Calculated properties

| formula | symmetry | functional | magnetic moment [μB per atom] |
|---|---|---|---|
| ScVGe | #189 | DFT (PBEsol) | 0.00 |